DFT results

Task: estimate the r2SCAN result for RaBaPb2O6 (Imm2) (remark: the crystal is unstable).
Answer: energy required to liberate one O2 molecule 2.06 eV per molecule